DFT results

At the LAK level, Pd2AuAgSn4 (P-3m1, No. 164) (cell parameters taken from Pd2AuCuSn4) shows a calculated bandgap of 0.00 eV. At the r²SCAN level, YAlO3 (Pnma) (+0.5% biaxial strain in the (001) plane) shows a directionally averaged hole effective mass (harmonic mean) of 1.194 m_e, a ΔE vs. the undeformed cell of 0.502 meV per atom and a mean in-plane stress (negative in compression) of 1.856 GPa. At the HSE level, Ag3BrI2 (Imm2, No. 44) shows a calculated minimum direct band gap of 2.380 eV and a directionally averaged hole effective mass (harmonic mean) of 0.525 m_e. According to GGA-PBEsol, Sr2PtAl (R3m, No. 160) has a density of states within about 0.2 eV of the Fermi energy of 0.826 states/eV per atom and a Fermi-surface average of vF of 4.088 10⁵ m/s. According to GGA-PBEsol, Sn2Si5C (P3m1, No. 156) has a cell volume per atom of 20.5 Å^3/atom. According to SevenNet-0 (machine-learned potential), Y3CoGaS7 (P63) has a frequency of the lowest Γ-point optical mode (negative values denote imaginary frequencies) of 54.23 cm⁻¹. At the HSE level, LiVSe2 (R3m, No. 160) (-0.75% isotropic strain within the (0001) plane) shows a calculated bandgap of 0.95 eV. According to PET-OMat-S (machine-learned potential), Cu2SnTe3 (Cc, No. 9) (ordered P1 structure) has an E_f of -0.15 eV atom⁻¹. Measurements on Cu2SnTe3 (phase not stated) find a formation enthalpy of -118.7 kJ/mol (298 K, EMF).